Pt6B (C2/c, #15), (1 1 0)-oriented surface, Pt-terminated, with B, Pt and Pt beneath by r2SCAN -> surface energy γ 1.87 J/m^2
Ga4HgAs4Se (R3m, #160), substitutional C impurity at the As site, 3a site at (0, 0, 0.85) by DD-RSH-CAM -> acceptor level (−1/0) above E_v 0.02 eV, acceptor level (−1/0) below E_c 1.13 eV
SrCl2·2H2O (C2/c, #15), (1 0 0)-oriented surface, H-terminated, with Cl beneath, from the bulk band edges by HSE06 -> ionisation energy 7.43 eV
InBi2S4Cl (C2/m, #12), (0 0 1)-oriented surface, terminated by a half-occupied layer of Cl, with S beneath, from the bulk band edges by HSE06 -> EA 5.09 eV